crystal & case & method & remark & result \\
\hline
amorphous InZnO_x (In/Zn = 1/2) & 12 non-hydroxyl O atoms (those within 4 Å of the defect) at interstitial H (charge +1; as a hydroxyl; nearest metals Zn at 2.4 Å, Zn at 2.4 Å, Zn at 2.5 Å, Zn at 2.6 Å and In at 2.6 Å) & r2SCAN & not checked against measurements; a learned potential made the glass; without the cell's charged background, about 0.2 eV higher per unit of positive charge & initial-state contribution to the mean oxygen 1s binding-energy shift from the same atoms in the absence of the defect 0.18 eV \\
interstitial H in amorphous In-Sn-Zn oxide (In:Sn:Zn = 4:1:1) & 150-atom sample no. 5, Fermi level at the conduction band minimum, against ½H2 & HSE06 (relaxed in HSE06) & a learned potential made the glass; not checked against measurements & min. E$_f$ over sites (charge state +1) -1.66 eV; energy of formation at the most favourable site (charge -1, only the hydride included at -1) 0.98 eV \\
near-interfacial V_O defect containing 2 added F atoms, a-SiO$_2$ on a-InGaZnO$_4$ & 6.3 Å into the amorphous InGaZnO4 from interface 2 & HSE06 & one site in one model; its depth differs with its charge & total spin magnetic moment (q = 0) 0.00 μB \\
Sc transport along the coincidence interface of Rh(111) with SiO$_2$(0001) (α-quartz, O-terminated) & matched at 13:4 surface cells, rotated by 13.9°, SiO2 strained by -1.5% and -1.5% & PBEsol & the same calculation in r2SCAN missed its lab check; an idealized interface; metastable, as the host can rebuild around the defect & relative energy of substitutional Sc, referenced to the most stable Sc state there 0.10 eV; relative energy of the substitutional Sc–vacancy pair on Rh sites, referenced to the most stable Sc state there 0.51 eV; energy of interstitial or interstitialcy Sc above the most favourable Sc configuration there 0.00 eV \\